DFT results

We ran PBEsol on Mn5Si3-type Y5Si3 and found that its average DOS within approximately ±0.4 eV of the Fermi level is 0.684 states/eV per atom.